Calculated properties

Within HSE06, O vacancy with added S near the amorphous SiO2/amorphous InGaZnO4 interface (model 2) (1.7 Å into the a-SiO2 from interface 1) (remark: one site in one model) is found to have a net spin magnetic moment in charge state +2 of 0.00 μB, a distance from the S atom to its nearest bonded neighbor, O, in the +2 charge state of 1.635 Å and an IAO charge of the S atom, charge state +2 of 0.35 e.

Within HSE06, an O vacancy in the interfacial region of orthorhombic Hf0.5Zr0.5O2(100) on amorphous SiO2 (layer: amorphous SiO2, distance from interface 1: 5.7 Å, bonded atoms: 2 Si) (remark: one site in one model) is found to have a net spin magnetic moment in charge state +2 of 0.00 μB and a shortest distance between Si atoms on opposite sides of the vacancy, charge state +2 of 3.47 Å.

Within HSE06, As on In's site in free-standing monolayer InSe (remark: such sites, shapes and spins missed their lab check) is found to have a total spin magnetisation (q = +2) of 0.0 μB, a distance from As to the nearest Se atom, charge state q = +2 of 2.40 Å, a Bader charge of As for the defect in charge state +2 of 0.41 e, a total spin magnetisation (q = +1) of 1 μB, a distance from As to the nearest Se atom, charge state q = +1 of 2.44 Å and a Bader charge of As for the defect in charge state +1 of 0.34 e.

Within HSE06, interstitial H near the interface of Al2O3 on As-terminated In0.5Ga0.5As(001) (0.3 Å into the amorphous Al2O3 from interface 2, the lower As-terminated (001) face of In0.5Ga0.5As against Al2O3, bonded to 1 O at charge +1, bonded to 2 Al at charge -1) (remark: one site in one model) is found to have a net spin magnetic moment in charge state +1 of 0.00 μB, a distance from the H atom to its nearest bonded neighbor, O, in the +1 charge state of 0.965 Å and an IAO charge of the H atom, charge state +1 of 0.40 e.

interstitial H near the interface of SiO2 on Si0.75Ge0.25(001) strained to Si (0.4 Å into the amorphous SiO2 from interface 1, bonded to 1 Si at charge +1, bonded to 1 Si at charge -1) was studied in HSE06 (remark: one site in one model), where its net spin magnetic moment in charge state -1 equals 0.00 μB, its distance from the H atom to its nearest bonded neighbor, Si, in the -1 charge state equals 1.483 Å and its IAO charge of the H atom, charge state -1 equals -0.16 e.

an O vacancy with 2 neighboring O replaced by 2 N, near the a-Al2O3/a-InGaZnO4 interface (6.4 Å into the a-InGaZnO4 from interface 1) was studied in HSE06 (remark: one site in one model), where its net spin magnetic moment in charge state +4 equals 2 μB and its highest Hirshfeld atomic spin density, on N, q = +4 equals 0.97 μB.

an O vacancy near the interface of SiO2 on Si0.5Ge0.5(001) strained to Si (interface 1, 0.3 Å into Si0.5Ge0.5, 2×Si coordination) was studied in HSE06 (remark: one site in one model), where its net spin magnetic moment in charge state 0 equals 0.00 μB and its shortest distance between Si atoms on opposite sides of the vacancy, charge state 0 equals 2.61 Å.

Within HSE06, an N vacancy near the interface of Si3N4 deposited on the polar faces of GaN (3.9 Å inside GaN from its Ga-polar (0001) interface with Si3N4 (interface 1), bonded to 4 Ga) (remark: one site in one model) is found to have a net spin magnetic moment in charge state +1 of 0.00 μB and a shortest distance between Ga atoms on opposite sides of the vacancy, charge state +1 of 3.06 Å.

N incorporated in place of trivalent C (bonded to three Si) near the interface between SiO2 and basal-plane 4H-SiC (0.9 Å into the 4H-SiC from its (000-1) carbon-face interface with SiO2 (interface 2)) was studied in HSE06 (remark: one site in one model), where its net spin magnetic moment in charge state 0 equals 0.00 μB, its distance from the N atom to its nearest bonded neighbor, Si, in the 0 charge state equals 1.766 Å and its IAO charge of the N atom, charge state 0 equals -1.04 e.

Within HSE06, Sc_Mo defect in a free-standing 2H-MoS2 monolayer (remark: such sites, shapes and spins missed their lab check) is found to have a total spin magnetisation (q = -2) of 1 μB, a distance from Sc to the nearest S atom, charge state q = -2 of 2.50 Å and a Bader charge of Sc for the defect in charge state -2 of 1.71 e.

Al replacing In, plus added H, near the interface of an amorphous Al2O3 layer on amorphous In3GaZn2O8 (0.1 Å into the a-Al2O3 from interface 1) was studied in HSE06 (remark: one site in one model), where its net spin magnetic moment in charge state +1 equals 0.00 μB.

an O vacancy with added 2 H near the interface of Al2O3 on Si(001) (0.2 Å into the amorphous Al2O3 from interface 1, the upper (001) face of Si against Al2O3) was studied in HSE06 (remark: one site in one model), where its net spin magnetic moment in charge state 0 equals 0.00 μB.